Simulation summary

1. hydroxylated monoclinic ZrO2(-111), with 4.5 bridging OH per nm², surface Zr atom (bonded to H and 6 O; 1.2 Å below the adsorbate-free surface's top heavy atom) beside intact adsorbed Si2H6, coverage 0.75 per nm²: r²SCAN+rVV10 (remark: a bond of the surface opens) bond distance R(Zr–H) 2.04 angstrom, smallest bonded Zr–O distance 2.07 angstrom, Zr-O bond length (max) 2.33 angstrom